{"compound": "Bi1 Lu1 O2", "space_group": "R-3m, No. 166", "method": "SevenNet-l3i5 (machine-learned potential)", "Hill shear modulus [GPa]": 34.03, "E_VRH [GPa]": 92.21, "C11 [GPa]": 178.3, "C12 [GPa]": 77.76, "C13 [GPa]": 46.42, "C33 [GPa]": 259.7}
{"compound": "C4 Cr2 Hf1 Ta1", "space_group": "P2/m, No. 10", "method": "DFT-r2SCAN", "remark": "not the ground state", "longitudinal wave velocity of the polycrystalline aggregate [km s⁻¹]": 7.046, "transverse sound velocity vt of the polycrystalline aggregate [km s⁻¹]": 4.307, "θD from elastic constants [K]": 648.0}
{"compound": "Ti3Fe4Ga", "space_group": "P4/mmm", "method": "SevenNet-l3i5 (machine-learned potential)", "V/N [Å^3/atom]": 12.7}
{"compound": "Ba1 C1 La1", "space_group": "P4/nmm, No. 129", "method": "DFT-r2SCAN", "ΔHf [eV/atom]": 0.06}
{"compound": "Hf1 Pt1 S6 Sn1", "space_group": "P-31c, No. 163", "method": "revPBE0", "remark": "doubtful: it includes the strain energy of another functional's geometry", "energy relative to the P312 ordering [meV per atom]": -1.274}
{"compound": "Cr1 Rb1 Se2", "space_group": "R-3m, No. 166", "method": "DFT-PBEsol", "density ρ [g/cm3]": 5.138, "average nearest-neighbour interatomic distance [Å]": 2.747, "a-axis lattice constant [Å]": 3.822, "lattice parameter c [Å]": 22.65, "average distance from the Rb site to its 12 nearest neighbors [Å]": 3.574}
{"compound": "Ni3Sn-type Ni3In", "system": "ferromagnetic", "method": "OFR2", "electronic DOS in a window of about ±0.2 eV centered on the Fermi energy [states/eV per atom]": 0.956, "near-EF spin polarization [%]": -55.90, "largest atomic spin magnetic moment [μ_B]": 0.229}
{"compound": "C2H6Hg2O6S2", "space_group": "C2/c, No. 15", "system": "at a pressure of 4.5 GPa", "method": "rVV10", "V/N [Å^3/atom]": 10.9}
{"compound": "C8H4N2", "space_group": "P2_1/c, No. 14", "system": "at a pressure of 4.5 GPa", "method": "GW (G0W0 from r2SCAN)", "calculated band gap Eg [eV]": 4.84}
{"compound": "Cl3 H1", "space_group": "P2_1/m, No. 11", "method": "r2SCAN+D3(BJ)", "V/N [Å^3/atom]": 23.4}
{"compound": "SiO2 (silicon(IV) oxide)", "space_group": "C2/m, No. 12", "method": "DFT-PBEsol", "a-axis lattice constant [Å]": 12.92, "unit cell dimension b [Å]": 2.683, "lattice parameter c [Å]": 4.283, "density ρ [g/cm3]": 4.035, "average nearest-neighbour interatomic distance [Å]": 1.776, "angle between the a and c axes of the conventional cell [°]": 92.33, "experiment": "SiO2 (amorphous, fused quartz fiber): density 2.2 g/cm³"}
{"compound": "Al3 As2 Ga1 P2", "space_group": "Amm2, No. 38", "system": "-2.4% (010) biaxial strain, out-of-plane dimension fixed", "method": "HISS", "calculated direct gap Eg,dir [eV]": 2.180}
{"compound": "Cd1 Pb1 Se2", "space_group": "P3m1, No. 156", "method": "DFT (LDA)", "V/N [Å^3/atom]": 31.8}
{"compound": "C1 Cr2 Rh2", "space_group": "R-3m, No. 166", "method": "MACE-MPA-0 (machine-learned potential)", "V/N [Å^3/atom]": 11.6}
{"compound": "Ag1 Al1 Ru3 Ta3", "space_group": "Pmm2, No. 25", "method": "r2SCAN+SOC", "V/N [Å^3/atom]": 15.7}
{"compound": "Pd4 Ta1", "space_group": "I4/m, No. 87", "method": "SOGGA11", "calculated band gap Eg [eV]": 0.00}